Simulation summary

Within r2SCAN, iridium disulfide (Pnma) is found to have an elastic constant C44 of 62.6 GPa, an elastic constant C55 of 92.4 GPa and an elastic constant C66 of 84.2 GPa.
Within r2SCAN, lanthanum indate (P21/m) is found to have an elastic constant C11 of 136 GPa, an elastic constant C12 of 98.7 GPa, an elastic constant C13 of 71.9 GPa, an elastic constant C22 of 219 GPa, an elastic constant C23 of 82.6 GPa and an elastic constant C33 of 140 GPa.
BaSr3Ge2 (Pmc21) was studied in r2SCAN, where its elastic constant C44 equals 16.3 GPa, its elastic constant C55 equals 23.4 GPa and its elastic constant C66 equals 16.0 GPa.
Within r2SCAN, Cu2O(AsO4) (Pc) is found to have an elastic constant C46 of 2.1 GPa.
Within r²SCAN+rVV10, Y2Ag2Te3Se (Cm) is found to have an elastic constant C46 of -2.5 GPa.
ZnIn2Te3Se (P1) was studied in r²SCAN+rVV10, where its elastic constant C24 equals 3.3 GPa, its elastic constant C25 equals 0.0 GPa, its elastic constant C26 equals -3.1 GPa, its elastic constant C34 equals 3.2 GPa, its elastic constant C35 equals 3.0 GPa and its elastic constant C36 equals -0.9 GPa.
Within r2SCAN, PdAgZn6 (P-6m2) is found to have an elastic constant C11 of 162 GPa, an elastic constant C12 of 97.1 GPa, an elastic constant C13 of 84.7 GPa, an elastic constant C33 of 191 GPa and an elastic constant C44 of 39.5 GPa.
Sr2Pd3AgAs4 (P-4m2) was studied in r2SCAN, where its elastic constant C11 equals 130 GPa, its elastic constant C12 equals 57.2 GPa, its elastic constant C13 equals 74.6 GPa, its elastic constant C33 equals 136 GPa, its elastic constant C44 equals 39.3 GPa and its elastic constant C66 equals 23.6 GPa.
Mg3Ir2Cu (Cmmm) was studied in r2SCAN, where its elastic constant C11 equals 234 GPa, its elastic constant C12 equals 52.3 GPa, its elastic constant C13 equals 101 GPa, its elastic constant C22 equals 223 GPa, its elastic constant C23 equals 99.1 GPa and its elastic constant C33 equals 193 GPa.
SrCa3Au (Cm) was studied in r2SCAN, where its elastic constant C46 equals 0.0 GPa.
C4H10CdN6OS2 (P2/c) was studied in r²SCAN+rVV10, where its elastic constant C11 equals 30.8 GPa, its elastic constant C12 equals 11.3 GPa, its elastic constant C13 equals 22.0 GPa, its elastic constant C22 equals 17.9 GPa, its elastic constant C23 equals 9.9 GPa and its elastic constant C33 equals 41.1 GPa.
Within r2SCAN, Rh3InSnSe2 (R-3m) is found to have an elastic constant C11 of 188 GPa, an elastic constant C12 of 74.1 GPa, an elastic constant C13 of 69.4 GPa, an elastic constant C33 of 192 GPa, an elastic constant C44 of 51.9 GPa and an elastic constant C14 of -12.5 GPa.
Within r2SCAN, CuSnVS4 (Imma) is found to have an elastic constant C44 of 53.0 GPa, an elastic constant C55 of 49.4 GPa and an elastic constant C66 of 30.8 GPa.
Rh2CuIn (Fm-3m) was studied in r2SCAN, where its elastic constant C11 equals 222 GPa, its elastic constant C12 equals 169 GPa and its elastic constant C44 equals 101 GPa.
LaPt3Sn (I4mm) was studied in r2SCAN, where its elastic constant C11 equals 173 GPa, its elastic constant C12 equals 101 GPa, its elastic constant C13 equals 109 GPa, its elastic constant C33 equals 196 GPa, its elastic constant C44 equals 45.6 GPa and its elastic constant C66 equals 48.0 GPa.
KEuPSe4 (P21/m) was studied in r²SCAN+rVV10, where its elastic constant C11 equals 39.9 GPa, its elastic constant C12 equals 12.9 GPa, its elastic constant C13 equals 13.9 GPa, its elastic constant C22 equals 55.2 GPa, its elastic constant C23 equals 9.3 GPa and its elastic constant C33 equals 31.1 GPa.